First-principles data

Q: What does r2SCAN+rVV10 give for a top Al atom (originally bonded to 3 O) carrying 3 Cl and 2 PMe3 (the surface has 3 H on its O atoms) on bare (0001) face of alpha-phase Al2O3 (1.37 nm² surface cell) (remark: a state may be metastable)?
A: The Bader charge of the Al atom is 2.38 e, the total Bader charge of the ligands is -2.37 e, the outward displacement of the Al atom is 3.56 Å and the number of the Al atom's remaining bonds to the surface is 0.0.